First-principles data

(101) surface of α-cristobalite SiO$_2$ with a single-silanol density of 4.9 nm⁻², surface O atom (bonded to H and Si, and to Zr of the adsorbate; 0.1 Å above the adsorbate-free surface's top heavy atom) beside the adsorbed product of the step O-Zr(NMe2)3* + H → O-Zr(NMe2)2(NMeCH2)* + H2 (earlier: Zr(NMe2)4 binds at O-H and loses NMe2 as HNMe2), 0.61 nm⁻² coverage; HSE06 ΔSCF on r2SCAN+rVV10 geometries (remark: its lab check passed, but had no case like this; the product may have lower forms); binding energy E$_b$ of the oxygen 1s level with respect to the vacuum level of the surface without adsorbates (calibrated to one measured line) 538.99 eV; oxygen 1s core-electron binding energy shift (ΔCEBE) from the same level in the substrate 1.04 eV
bare amorphous HfO2, O atom (in CH3O; bonded to C, and to Hf of the surface) of reacted MeOH (split into CH3O (on Hf) and H (on O)), coverage 0.84 per nm²; PBEsol ΔSCF on r2SCAN+rVV10 geometries (remark: its lab check passed, but had no case like this; one small patch, and a learned potential made the glass; other products may be lower); binding energy E$_b$ of the oxygen 1s level with respect to the vacuum level of the surface without adsorbates (calibrated to one measured line) 536.18 eV; oxygen 1s core-electron binding energy shift (ΔCEBE) from the same level in the substrate 0.41 eV